DFT results

| formula | space group | functional | result |
|---|---|---|---|
| Ba$_2$Rh$_5$Sn$_4$ | Fmmm | r²SCAN | Ba 5p electron count per atom (filled states) 6.0; centre of gravity of the occupied Ba 5p states with respect to the Fermi energy -13.63 eV; Rh 4d electron count per atom (filled states) 8.6; centre of gravity of the occupied Rh 4d states with respect to the Fermi energy -2.24 eV; Sn 5s electron count per atom (filled states) 1.4; centre of gravity of the occupied Sn 5s states with respect to the Fermi energy -7.90 eV |
| Sc$_4$NiZn$_2$Ga | R$\bar{3}$m | r²SCAN | Ga 4s electron count per atom (filled states) 1.3; centre of gravity of the occupied Ga 4s states with respect to the Fermi energy -6.61 eV; Ga 4p electron count per atom (filled states) 3.0; centre of gravity of the occupied Ga 4p states with respect to the Fermi energy -2.35 eV |
| K$_4$YPu$_3$O$_{12}$ | P$\bar{1}$ | r2SCAN+U | Pu 5f electron count per atom (filled states) 4.7; occupied Pu 5f band center relative to the valence band maximum -1.94 eV; O 2p electron count per atom (filled states) 4.7; occupied O 2p band center relative to the valence band maximum -2.53 eV |
| C14H16N2O3 | P-1 | r2SCAN+rVV10 | N 2p electron count per atom (filled states) 3.2; occupied N 2p band center relative to the valence band maximum -4.94 eV |
| Ba2Pd6GeBi | C2/m | r²SCAN | Ba 5p electron count per atom (filled states) 6.0; centre of gravity of the occupied Ba 5p states with respect to the Fermi energy -13.61 eV; Pd 4d electron count per atom (filled states) 9.5; centre of gravity of the occupied Pd 4d states with respect to the Fermi energy -2.74 eV; Ge 4s electron count per atom (filled states) 1.4; centre of gravity of the occupied Ge 4s states with respect to the Fermi energy -9.32 eV |
| Zr$_4$RhC$_2$ | Cmcm | r²SCAN | Zr 4d electron count per atom (filled states) 2.8; centre of gravity of the occupied Zr 4d states with respect to the Fermi energy -2.35 eV; Rh 4d electron count per atom (filled states) 8.3; centre of gravity of the occupied Rh 4d states with respect to the Fermi energy -2.96 eV; C 2p electron count per atom (filled states) 3.3; centre of gravity of the occupied C 2p states with respect to the Fermi energy -2.82 eV |
| Sr$_4$Cu$_2$Fe$_3$O$_8$Se$_2$ | I4/mmm | r²SCAN | Cu 3d electron count per atom (filled states) 9.7; centre of gravity of the occupied Cu 3d states with respect to the Fermi energy -2.21 eV; Fe 3d electron count per atom (filled states) 5.8; centre of gravity of the occupied Fe 3d states with respect to the Fermi energy -4.11 eV; O 2p electron count per atom (filled states) 5.2; centre of gravity of the occupied O 2p states with respect to the Fermi energy -3.04 eV |
| Li$_2$SrHfCl$_8$ | P$\bar{1}$ | r2SCAN+rVV10 | Hf 5d electron count per atom (filled states) 2.4; Cl 3p electron count per atom (filled states) 5.6; occupied Cl 3p band center relative to the valence band maximum -1.49 eV |
| Na3Li3Cr2F12 | Ia-3d | r2SCAN+U | Cr 3d electron count per atom (filled states) 3.9; occupied Cr 3d band center relative to the valence band maximum -1.98 eV; F 2p electron count per atom (filled states) 5.7; occupied F 2p band center relative to the valence band maximum -3.53 eV |
| Sc$_8$Ag | I4/mmm | r²SCAN | Sc 3d electron count per atom (filled states) 1.9; centre of gravity of the occupied Sc 3d states with respect to the Fermi energy -0.92 eV; Ag 4d electron count per atom (filled states) 9.7; centre of gravity of the occupied Ag 4d states with respect to the Fermi energy -5.09 eV |
| Zr8C3Sb2N3 | P-3m1 | r²SCAN | Sb 5p electron count per atom (filled states) 3.5; centre of gravity of the occupied Sb 5p states with respect to the Fermi energy -3.75 eV; N 2p electron count per atom (filled states) 4.1; centre of gravity of the occupied N 2p states with respect to the Fermi energy -5.24 eV |
| corkite (PbFe$_3$(PO$_4$)(SO$_4$)(OH)$_6$) | - | r2SCAN+U | H 1s electron count per atom (filled states) 0.3; occupied H 1s band center relative to the valence band maximum -6.05 eV; P 3p electron count per atom (filled states) 1.0; occupied P 3p band center relative to the valence band maximum -4.73 eV; S 3p electron count per atom (filled states) 1.2; occupied S 3p band center relative to the valence band maximum -6.63 eV |
| NiVO4 | Cm | r2SCAN+U | Ni 3d electron count per atom (filled states) 8.0; occupied Ni 3d band center relative to the valence band maximum -3.47 eV; V 3d electron count per atom (filled states) 2.8; occupied V 3d band center relative to the valence band maximum -3.86 eV; O 2p electron count per atom (filled states) 4.8; occupied O 2p band center relative to the valence band maximum -3.12 eV |
| CsCaInSe$_3$ | Cmcm | r2SCAN+rVV10 | Cs 5p electron count per atom (filled states) 6.0; occupied Cs 5p band center relative to the valence band maximum -7.91 eV; In 5s electron count per atom (filled states) 1.0; occupied In 5s band center relative to the valence band maximum -5.82 eV; In 5p electron count per atom (filled states) 1.7; Se 4p electron count per atom (filled states) 5.0 |
| La$_5$Si$_2$BO$_{13}$ | Pm | r²SCAN | B 2p electron count per atom (filled states) 1.0; occupied B 2p band center relative to the valence band maximum -3.91 eV; O 2p electron count per atom (filled states) 4.9; occupied O 2p band center relative to the valence band maximum -2.33 eV |
| BiInNbO$_6$ | P4$_2$nm | r²SCAN | Bi 6s electron count per atom (filled states) 1.5; centre of gravity of the occupied Bi 6s states with respect to the Fermi energy -8.65 eV; Bi 6p electron count per atom (filled states) 1.1; centre of gravity of the occupied Bi 6p states with respect to the Fermi energy -4.73 eV; In 5s electron count per atom (filled states) 0.5; centre of gravity of the occupied In 5s states with respect to the Fermi energy -5.97 eV |
| La$_4$Pd$_{12}$In | Im$\bar{3}$m | r²SCAN | La 5d electron count per atom (filled states) 2.0; centre of gravity of the occupied La 5d states with respect to the Fermi energy -3.20 eV; La 4f electron count per atom (filled states) 0.2; centre of gravity of the occupied La 4f states with respect to the Fermi energy -2.74 eV; Pd 4d electron count per atom (filled states) 9.3; centre of gravity of the occupied Pd 4d states with respect to the Fermi energy -3.17 eV |
| MgZrWO$_6$ | P4$_2$nm | r²SCAN | Zr 4d electron count per atom (filled states) 1.7; occupied Zr 4d band center relative to the valence band maximum -3.58 eV; W 5d electron count per atom (filled states) 3.0; occupied W 5d band center relative to the valence band maximum -4.66 eV; O 2p electron count per atom (filled states) 5.0; occupied O 2p band center relative to the valence band maximum -2.63 eV |
| La$_3$Ni$_2$Pt$_7$ | R$\bar{3}$m | r²SCAN | Pt 5d electron count per atom (filled states) 8.9; centre of gravity of the occupied Pt 5d states with respect to the Fermi energy -3.60 eV |
| Rh$_4$PdPt$_8$ | C2/m | r²SCAN | Rh 4d electron count per atom (filled states) 8.2; centre of gravity of the occupied Rh 4d states with respect to the Fermi energy -2.73 eV; Pd 4d electron count per atom (filled states) 9.2; centre of gravity of the occupied Pd 4d states with respect to the Fermi energy -3.01 eV; Pt 5d electron count per atom (filled states) 8.9; centre of gravity of the occupied Pt 5d states with respect to the Fermi energy -3.55 eV |
| Ca$_2$RhIr$_3$Si$_4$ | P$\bar{4}$m2 | r²SCAN | Rh 4d electron count per atom (filled states) 8.5; centre of gravity of the occupied Rh 4d states with respect to the Fermi energy -3.28 eV; Ir 5d electron count per atom (filled states) 8.3; centre of gravity of the occupied Ir 5d states with respect to the Fermi energy -3.47 eV; Si 3p electron count per atom (filled states) 2.9; centre of gravity of the occupied Si 3p states with respect to the Fermi energy -4.23 eV |
| TiSb$_2$ | Pnma | r²SCAN | Ti 3d electron count per atom (filled states) 3.0; centre of gravity of the occupied Ti 3d states with respect to the Fermi energy -1.90 eV; Sb 5s electron count per atom (filled states) 1.7; centre of gravity of the occupied Sb 5s states with respect to the Fermi energy -9.74 eV; Sb 5p electron count per atom (filled states) 3.4; centre of gravity of the occupied Sb 5p states with respect to the Fermi energy -3.60 eV |
| Pu$_2$Ni$_2$Sn | P4/mbm | r²SCAN | Sn 5s electron count per atom (filled states) 1.2; centre of gravity of the occupied Sn 5s states with respect to the Fermi energy -7.71 eV; Sn 5p electron count per atom (filled states) 2.4; centre of gravity of the occupied Sn 5p states with respect to the Fermi energy -2.76 eV |
| Nb5B2Sb | I4/mcm | r²SCAN | Sb 5p electron count per atom (filled states) 3.3; centre of gravity of the occupied Sb 5p states with respect to the Fermi energy -4.49 eV |
| Y$_3$Pd$_4$Ga$_2$ | C2/m | r²SCAN | Y 4d electron count per atom (filled states) 1.9; centre of gravity of the occupied Y 4d states with respect to the Fermi energy -2.39 eV; Pd 4d electron count per atom (filled states) 9.3; centre of gravity of the occupied Pd 4d states with respect to the Fermi energy -3.31 eV; Ga 4s electron count per atom (filled states) 1.2; centre of gravity of the occupied Ga 4s states with respect to the Fermi energy -6.65 eV |
| CsCu$_2$AtCl$_2$ | P2$_1$/m | r2SCAN+rVV10 | Cs 5p electron count per atom (filled states) 6.0; occupied Cs 5p band center relative to the valence band maximum -8.08 eV; Cu 3d electron count per atom (filled states) 9.8; occupied Cu 3d band center relative to the valence band maximum -1.17 eV; At 6p electron count per atom (filled states) 5.3; occupied At 6p band center relative to the valence band maximum -2.89 eV |
| La$_2$FePt$_3$As$_4$ | P$\bar{4}$m2 | r²SCAN | Pt 5d electron count per atom (filled states) 8.8; centre of gravity of the occupied Pt 5d states with respect to the Fermi energy -4.10 eV; As 4s electron count per atom (filled states) 1.6; centre of gravity of the occupied As 4s states with respect to the Fermi energy -11.89 eV; As 4p electron count per atom (filled states) 3.6; centre of gravity of the occupied As 4p states with respect to the Fermi energy -4.46 eV |
| TiMo$_2$ | Fmmm | r²SCAN | Ti 3d electron count per atom (filled states) 2.9; centre of gravity of the occupied Ti 3d states with respect to the Fermi energy -1.33 eV; Mo 4d electron count per atom (filled states) 5.2; centre of gravity of the occupied Mo 4d states with respect to the Fermi energy -2.37 eV |
| BaCaPtO$_3$ | C2/m | r²SCAN | Ba 5p electron count per atom (filled states) 5.8; occupied Ba 5p band center relative to the valence band maximum -12.23 eV; Pt 5d electron count per atom (filled states) 8.3; occupied Pt 5d band center relative to the valence band maximum -2.92 eV; O 2p electron count per atom (filled states) 5.2; occupied O 2p band center relative to the valence band maximum -3.40 eV |
| Hf$_2$Nb$_3$Ga$_4$ | P2$_1$/c | r²SCAN | Ga 4p electron count per atom (filled states) 2.3; centre of gravity of the occupied Ga 4p states with respect to the Fermi energy -2.50 eV |
| Mg$_2$Nb$_2$O$_7$ | P$\bar{1}$ | r²SCAN | Nb 4d electron count per atom (filled states) 2.5; occupied Nb 4d band center relative to the valence band maximum -3.44 eV; O 2p electron count per atom (filled states) 5.0; occupied O 2p band center relative to the valence band maximum -2.09 eV |
| ThMg3Rh4 | R-3m | r²SCAN | Th 6d electron count per atom (filled states) 3.0; centre of gravity of the occupied Th 6d states with respect to the Fermi energy -3.29 eV; Th 5f electron count per atom (filled states) 0.8; centre of gravity of the occupied Th 5f states with respect to the Fermi energy -2.29 eV; Rh 4d electron count per atom (filled states) 8.6; centre of gravity of the occupied Rh 4d states with respect to the Fermi energy -2.35 eV |